{"formula": "tetragonal LiO2Cl", "sg": "P42/ncm", "case": "two-dimensional crystal, 3 monolayers", "xc": "rev-vdW-DF2", "calculated band-gap energy [eV]": 2.4}